Simulation summary

When MnInTiTe3 (P21/m, no. 11) is calculated with r²SCAN+rVV10, the net moment is 0.00 μB per atom.